Calculations on Mn2C (Pnnm) with r2SCAN yield a net magnetization of 1.78 μ_B/atom. With PBEsol, we obtain for Ba2CN2Cl2 (C2/m) (remark: doubtful) a hole effective mass (harmonic mean over directions) of 4.973 m0. With PBEsol, we obtain for Lu3PBi2 (P-3m1) an atomic volume of 25.6 Å3/atom. Calculations on PSF3 (Pmn21) (at 6 GPa) with rev-vdW-DF2 yield a conduction-band effective mass of 0.64 m0. Calculations on In2SnSe (Pmm2) with HSE06 yield a computed E_gap of 0.00 eV. With PBEsol, we obtain for BaSrZrTaO6 (P4/nmm) ([001], [110] shear strain component = +2.25%) an electronic DOS in a window of about ±0.4 eV centered on the Fermi energy of 0.189 states/eV per atom, a total energy per atom referenced to zero strain of 1.463 meV atom⁻¹ and a tangential stress of 1.485 GPa. With vdW-DF-C09, we obtain for FeNiHf2O6 (R3) a net magnetization of 0.60 μ_B/atom. With r2SCAN, we obtain for Al3SbAs2 (P-3m1) a computed E_gap of 0.00 eV.